Calculated properties

compound & case & functional & remark & result \\
\hline
α-cristobalite SiO2(101) with 4.9 single silanols per nm² & band of the Si-O stretch of OH bonded to Si (mixed with the motion of the slab's own bonds; one mode per cell) at the reacting site after the step O-HfCl3* + NH3 → O-HfCl2(NH2)* + HCl (earlier: HfCl4 binds at O-H and loses Cl as HCl), 1.6 nm² cell & r2SCAN+rVV10 & not checked against measurements; the product may have lower forms & integrated IR absorption intensity per cell, polarised along the surface normal 45 km/mol \\
Si & Zr$_{\mathrm{i}}$ migration, path: the lowest for long-range travel, charge +1 & HSE06 & a change of spin could lower the barrier; the same calculation in r2SCAN missed its lab check & ΔP$_{min}$, lowest principal value of the transition-state elastic dipole tensor less the orientational average of the ground-state one (P > 0 for expansion) -3.7 eV; middle eigenvalue of ΔP = P$_{saddle}$ − ⟨P$_{ground}$ state⟩, with ⟨ ⟩ the average over orientations (positive for lattice expansion) 7.6 eV; largest principal value of the saddle-point elastic dipole tensor relative to the orientationally averaged ground-state dipole tensor (positive for lattice expansion) 11.5 eV \\
HfF$_4$ (100) surface & A = 1.52 nm² per surface cell & r2SCAN+rVV10 & - & E$_v$ of the slab relative to E$_{vac}$ -10.83 eV; LUMO energy of the slab with respect to the vacuum level -4.78 eV \\
polar Pca2₁ phase of HfO$_2$ with 6.25 cat.% Ce & (111) film, -1% epitaxial strain, one Hf$_{30}$Ce$_2$O$_{64}$ SQS supercell & r2SCAN+rVV10 & - & mean atomic charge of Ce from Bader analysis 2.41 e; mean atomic charge of Hf from Bader analysis 2.73 e; mean atomic charge of O from Bader analysis -1.35 e \\
amorphous InGaZnO4 of low density (5.53 g/cm³) & Ga atom (bonded to 4 O; 3.24 Å from the defect) at interstitial H (charge +1; as a hydroxyl; nearest metals Zn at 2.6 Å, In at 2.7 Å, In at 2.8 Å, Ga at 3.2 Å and Ga at 3.2 Å) & r2SCAN & not checked against measurements; a learned potential made the glass; includes a lasting rearrangement of the glass; without the cell's charged background, about 0.2 eV higher per unit of positive charge; with the core hole its sign may differ & Ga 1s binding energy shift in the initial-state approximation, relative to the Ga mean in the pristine film -0.21 eV; defect-induced initial-state shift in the Ga 1s binding energy of the same atom 0.05 eV \\
dissociation of Ru(C$_6$H$_6$)(chd)* into Ru(C$_6$H$_6$)* and chd* on Ru(10$\bar{1}$5) & chd: 1,3-cyclohexadiene & RPBE//rev-vdW-DF2 & the barrier may be too low, as DFT didn't follow the whole path; DFT didn't follow the whole path & reaction barrier measured from the adsorbed reactant 0.39 eV; transition-state energy referenced to the vapor-phase reactant -0.64 eV \\
chlorinated monoclinic HfO2(-111), with 9.2 Cl per nm² & reaction Hf(CH3CN)* + 4 Cl* → Hf vacancy + HfCl4(CH3CN)(g) at a top Hf atom (originally bonded to 4 O and 3 Cl), 1.31 nm² cell & rev-vdW-DF2//r2SCAN+rVV10 & not checked against measurements; includes the strain of a crowded layer; may include a rearrangement of the surface & desorption energy (E$_{des}$) of the etch product 1.72 eV \\
MoOF$_3$* → MoOF$_2$* + F* on Mo(110) precovered with 10.7 O/nm² & lateral cell area: 1.12 nm² & optB88-vdW//rev-vdW-DF2 & the same calculation in rev-vdW-DF2 missed its lab check on clean surfaces' barriers; the layer has a lower arrangement that the search missed; the layer rearranges into a higher form than its reference, and a lower one may exist; the clean surface was searched harder than the layer & transition-state energy relative to that on the clean surface, both referenced to the gas phase 1.98 eV \\